Calculated properties

DFT-HSE06 run on rutile germanium oxide, Y-on-Ge substitution, charge 0, spin 1/2, about Cs symmetry, nucleus: Ge with 6 O at 1.88 to 1.91 Å, 4.28 Å from the atom with the most spin, mean of 2 alike (remark: the isotropic part lacks core polarization) finished: a_iso(⁷³Ge) = 1.35 MHz, ⁷³Ge axial hyperfine parameter b (defined by A∥ = a + 2b) = -0.10 MHz